Simulation summary

Crystal	Space group	Theory	Lowest singlet exciton binding energy from the Bethe–Salpeter equation [eV]	Splitting between the lowest singlet and the lowest bright exciton [meV]	Energy difference ΔE between the first non-dark singlet state and the lowest singlet state [meV]	Total oscillator strength of the lowest bright exciton [per nm³]	f<sub>osc</sub> (first bright exciton, optimal polarization) [per nm³]	Singlet–triplet energy gap ΔE<sub>ST</sub> [meV]
Rb<sub>4</sub>SnO<sub>4</sub>	P-1	the Bethe-Salpeter equation (on r2SCAN's bands)	0.903	249	59	0.80	2.4	245.4